Zn/Nb co-substituted wurtzite GaN with cation-site fractions of 25% Zn and 12.5% Nb (stress-free, one quasi-random Ga30Zn12Nb6N48 cell, uniform polarization reversal through the layered hexagonal structure) was studied in HSE06 on r²SCAN+rVV10 geometries (remark: not checked against measurements), where its ΔE_sw (switching barrier) equals 280.4 meV per formula unit.
Within DFT-r2SCAN, interstitial H next to interstitial H in 2H-WS2 in P63/mmc (2H polytype, at the measured lattice, charge 0, C2h symmetry, local vibrational mode: the 3rd highest of 5, mainly a rattling of the whole H2 molecule) is found to have a fractional contribution of one of the defect's two hydrogen atoms to the kinetic energy of the mode of 0.45, a modal KE fraction on the other defect H of 0.45 and a vibration angle from the c-axis for one of the two defect H atoms of 85 degrees.